crystal & case & method & length of the breaking Ti-C bond in the transition state [Å] & abs(ν_imag) at the TS, rigid slab [cm-1] & net adsorbate charge at the transition state from Bader analysis [e] & ZPE(TS) − ZPE(reactant state) [eV] \\
\hline
reaction Ti(CH3)Cl3* → TiCl3* + CH3* on Al-terminated γ-TiAl(110) precovered with 8.8 H per nm² & 1.37 nm² of surface per periodic cell & rev-vdW-DF2 & 3.63 & 68 & -1.87 & -0.05 \\